First-principles data

Experimentally, GeSeS (α) has a density of 4 g/cm³. r2SCAN+rVV10 predicts that GeSeS (space group P4̄) has a calculated density of 4.05 g/cm^3, a decomposition energy (negative if stable) of 3 meV per atom and a cohesion energy of 3.63 eV per atom. r2SCAN+rVV10 gives RuInAs₂ (space group P3m1) a calculated energy gap of 0.00 eV. r2SCAN predicts that cubic lanthanum aluminate (space group Pm3̄m) has a magnetic moment of 0.00 μB per atom. r2SCAN predicts that MnWN₂ (space group P6₃/mmc) has a largest site-resolved magnetic moment of 3.99 μB, a magnetisation μ0M of 0.00 T and a min(E_non-FM) − EFM of -151 meV per magnetic atom. r2SCAN gives LaVAl₂ (space group P1̄) an E_f of -0.35 eV per atom. HSE06 predicts that nitrogen dioxide (space group Pnma) has a calculated energy gap of 2.90 eV. r2SCAN+U+rVV10 predicts that Rb7Mn2I11 (space group P1) has a modulus of rigidity of 6 GPa and a Young's modulus E of 14 GPa. r2SCAN+U predicts that BaNi₂TiO₆ (space group P1) has a V/N of 12.3 Å³ per atom.